Calculations on Al_Si + H near the 4H-SiC/SiO$_{2}$ interface (polar faces) (0.6 Å into the 4H-SiC from interface 1, the Si face, (0001), of 4H-SiC against SiO2) with r²SCAN (remark: one site in one model; shallow levels aren't counted; its depth differs with its charge) yield a charge state stable throughout the bandgap of 4H-SiC of 0.00 e.